First-principles data

Experiment gives unstrained La2O3 (hexagonal, P-3m1) a static permittivity of 30. When hexagonal lanthanum sesquioxide (biaxially strained by -3% in the (0001) plane) is calculated with DFT (PBEsol), the static dielectric constant κ is 23.9. We ran HSE06 hybrid DFT on ordered ZnS₀.₂₅Se₀.₇₅ (space group Cm, No. 8) and found that its calculated Eg is 2.86 eV. When an ultrathin sheet of PtSSe is calculated with DFT (PBE), the average in-plane Young's modulus of the sheet is 70.96 N/m. When Cd3MnS4 (space group Pmm2) is calculated with MACE-MPA-0 (machine-learned potential), the incompressibility is 52 GPa. We ran CHGNet 0.3.0 (machine-learned potential) on ordered In₀.₅Ga₀.₅Sb (space group P3m1, No. 156) (biaxially strained by +1% in the (0001) plane) (remark: without LO-TO splitting) and found that its highest optical phonon frequency at Γ is 149 cm^-1. When Mg₄TiSnO₈ (space group P2/m, No. 10) is calculated with MACE-MPA-0+D3(BJ) (machine-learned potential), the formation energy is -2.76 eV/atom. We ran DFT-LDA on V₆FeNi (space group Pm3̄, No. 200) and found that its electronic DOS in a window of about ±0.2 eV centered on the Fermi energy is 0.857 states/eV per atom. We ran DFT (PBE) on Au₁₀SnBi (space group C2, No. 5) and found that its shortest Sn–neighbor distance in the first coordination shell is 2.938 Å and its longest Sn–neighbour distance in the first coordination sphere is 3.030 Å. We ran PBE+D3(BJ) on ZrSnS₃Se (space group P3m1, No. 156) (at 1.5 gigapascals) and found that its volumetric change is -3.901 %. When Cs₂KCrF₇ (space group P4/mbm, No. 127) is calculated with r2SCAN meta-GGA, the magnetic moment is 0.18 μB per atom. We ran r²SCAN+rVV10 on Ga2PAs (space group Pmn21) and found that its formation energy is -0.47 eV/atom. We ran r2SCAN meta-GGA on TiVSi₂ (space group Pmmm, No. 47) (strained +3.6% in shear between [100] and [010]) and found that its mean nearest-neighbour (NN) spacing is 2.503 Å, its shortest V–neighbor distance in the first coordination shell is 2.503 Å and its longest V–neighbour distance in the first coordination sphere is 2.815 Å. We ran WC on an ultrathin sheet of GeTe (germanium(II) telluride) and found that its harmonic mean of the directional hole effective masses is 0.071 mₑ. When Ni3Cu3Sn2 (space group R3m) is calculated with r²SCAN+rVV10, the electronic DOS in a window of about ±0.2 eV centered on the Fermi energy is 0.434 states/eV per atom. When CoAl₂ (space group Cmmm, No. 65) is calculated with DFT-LDA, the volume is 12.2 Å^3/atom. When monoclinic HfO2 (space group P21/c) is calculated with DFT (PBE) (remark: doubtful), the shortest Hf–neighbor distance in the first coordination shell is 2.060 Å.